Calculated properties

Ga vacancy with added H near the interface of amorphous HfO2 on amorphous InGa3Zn2O8, 3.0 Å into the amorphous InGa3Zn2O8 from interface 1 by r²SCAN (remark: one site in one model; a metastable level in HSE06; the glass itself may hold the carrier; the passivant doesn't stay bonded at the defect; the defect moves or rebonds away from this site; includes a wider rearrangement of the stack; the same calculation in HSE06 missed its lab check) => thermodynamic transition level ε(+3/+2) relative to the valence band maximum of amorphous InGa3Zn2O8 0.50 eV
V_O near the a-Al2O3/a-InGa3Zn2O8 interface, 0.4 Å into the amorphous Al2O3 from interface 2, at a site bonded to 2 Al + 1 Ga + 1 In by TASK (remark: one site in one model; one charge is only metastable; a nearby site is lower; a lower state of another sort isn't counted; includes a wider rearrangement of the stack; not converged with the cell's size; a lower structure may be missing; the same calculation in HSE06 missed its lab check) => thermodynamic transition level ε(+2/0) relative to the valence band maximum of amorphous InGa3Zn2O8 2.90 eV